Al5N2As2Sb (space group R3m)
functional: vdW-DF-cx
volume: 19 Å³ per atom

Mo1 Nb1 Ni1 (space group No. 46)
functional: SevenNet-0 (machine-learned potential)
volume: 15 Å³ per atom